With SevenNet-l3i5 (machine-learned potential), we obtain for InAu2Sb [Pmmm] an elastic tensor component C44 of 5.11 GPa, a Poisson's ratio (Voigt–Reuss–Hill average) of 0.434, a vL (polycrystal) of 2.830 km/s, a S-wave velocity of the polycrystalline material of 0.966 km/s and an elastic Debye temperature θD of 113.3 K. With r²SCAN, we obtain for Nb1 Rb1 Se4 Tl2 [I-42m] (at 2 GPa) (remark: without LO-TO splitting) an ω_max(Γ) of 317 1/cm. With HSE06, we obtain for MgPd2Cu [P4/mmm] a DOS near EF (about ±0.2 eV) of 0.140 states/eV per atom. Calculations on ordered Sn0.25Si0.375Ge0.375 [Pm] (-1% uniaxial strain along [001]) with HSE06 yield a computed energy gap of 0.63 eV.